Computed values

Q: What does r2SCAN give for a NiCu(001) slab [C2/m] (17.0 Å thick layer)?
A: The near-Fermi-level density of states (DOS, window half-width ≈ 0.2 eV) is 0.917 states/eV per atom and the largest local spin magnetic moment μ_spin is 0.620 μ_B.

Q: What does PBEsol give for the (110) surface of AuInSn [F-43m] (7.0 Å film)?
A: The near-Fermi-level density of states (DOS, window half-width ≈ 0.2 eV) is 0.607 states/eV per atom.

Q: What does PBEsol give for a Ti3MoCu2(110) slab [P4/mmm] (4.4 Å thick layer)?
A: The near-Fermi-level density of states (DOS, window half-width ≈ 0.2 eV) is 1.094 states/eV per atom.

Task: estimate the PBEsol result for the (100) surface of MnCoGa [I4mm] (5.9 Å film).
Answer: near-Fermi-level density of states (DOS, window half-width ≈ 0.2 eV) 0.671 states/eV per atom, degree of spin polarisation around E_F -9.24 % and largest local spin magnetic moment μ_spin 3.646 μ_B

Task: estimate the optB86b-vdW result for cobalt monogermanide (CoGe) [Pnma].
Answer: near-Fermi-level density of states (DOS, window half-width ≈ 0.2 eV) 0.777 states/eV per atom

Task: estimate the HSE03 result for an Ag2CuIn4(001) slab [C2/m] (10.5 Å thick layer) (remark: doubtful).
Answer: near-Fermi-level density of states (DOS, window half-width ≈ 0.2 eV) 0.375 states/eV per atom

Q: What does TM give for an alpha-iron disilicide(001) slab (15.3 Å thick layer)?
A: The near-Fermi-level density of states (DOS, window half-width ≈ 0.2 eV) is 0.440 states/eV per atom.

Task: estimate the HSE06 result for a Sr2PtAl(11-20) slab [R3m] (8.7 Å thick layer) (remark: doubtful).
Answer: near-Fermi-level density of states (DOS, window half-width ≈ 0.2 eV) 0.647 states/eV per atom

Task: estimate the PBEsol result for TaRhCoZn [I-4m2].
Answer: near-Fermi-level density of states (DOS, window half-width ≈ 0.2 eV) 0.367 states/eV per atom, avg. Fermi velocity v_F 5.240 10⁵ m/s, Hill-averaged shear modulus G_H 87.36 GPa, modulus of elasticity (Hill average) 233.1 GPa, elastic stiffness coefficient c11 294.9 GPa and elastic stiffness coefficient c12 189.5 GPa

Q: What does HSE12 give for MoPAs [C2/m]?
A: The near-Fermi-level density of states (DOS, window half-width ≈ 0.2 eV) is 0.114 states/eV per atom.

Q: What does MS-B86bl give for CoPt5 [P-62m]?
A: The near-Fermi-level density of states (DOS, window half-width ≈ 0.2 eV) is 1.393 states/eV per atom, the degree of spin polarisation around E_F is -47.45 % and the largest local spin magnetic moment μ_spin is 2.296 μ_B.

Q: What does r2SCAN+SOC give for the (10-10) surface of Zr6PdTe2 [P-62m] (6.7 Å film)?
A: The near-Fermi-level density of states (DOS, window half-width ≈ 0.2 eV) is 1.531 states/eV per atom.